Calculated properties

BaLaCuBO5 [P4bm]
functional: r²SCAN+D3(BJ)
DOS within ~0.4 eV of EF: 0.092 states/eV per atom

PdTiMoS6 [Cm], substitutional Sb impurity at the S site (site 4 of 6), 1-in-18 replacement
functional: PBE+D3(BJ)
DOS within ~0.4 eV of EF: 0.310 states/eV per atom

ScBiFe2O6 [R3]
functional: DFT (PBE)
remark: not the ground state; doubtful: the average over energy may be far from the value at the Fermi level itself, and can even change the other way
DOS within ~0.4 eV of EF: 0.285 states/eV per atom
spin polarization near the Fermi level: -10.83 %

HfMoCo4 [F-43m], neutral Co vacancy, supercell of 24 atoms
functional: DFT (PBEsol)
DOS within ~0.4 eV of EF: 1.513 states/eV per atom